{"formula": "CsTaAs2O8", "sg": "C2/m", "case": "-1% isotropic strain within the (010) plane", "xc": "PBEsol", "mean electron effective mass [m_e]": 0.95}
{"formula": "CaPdGa4", "sg": "Cmcm", "xc": "r2SCAN", "formation energy [eV/atom]": -0.52}